Within DFT-r2SCAN, Cl2 I1 Rb1 (space group P63/mmc) (on the lattice of KICl2) (remark: without LO-TO splitting) is found to have a top optical phonon of 295 cm-1.
Nb4N5 (space group I4/m) (+1.5% uniaxial strain along [100], other dimensions held) was studied in MACE-MPA-0 (machine-learned potential) (remark: without LO-TO splitting), where its top optical phonon equals 499 cm-1.
As1 Ga1 In4 P4 (space group I-4m2) (at 0.5 GPa) was studied in PET-OMat-S (machine-learned potential) (remark: without LO-TO splitting), where its top optical phonon equals 328 cm-1.
Zr3Ti3Ge2As (space group P-62m) (+1% biaxial strain in the (0001) plane) was studied in PET-MAD-S 1.6 (machine-learned potential) (remark: without LO-TO splitting), where its top optical phonon equals 282 cm-1.